Calculated properties

When Cr on Cd's site in Mg3CdTe4 (P-43m) (an ordered alloy) is calculated with r2SCAN+rVV10, the distance from the Cr atom to its nearest neighbour, Te (charge +1) is 2.67 Å and the displacement of the Cr atom from the lattice site (charge +1) is 0.09 Å.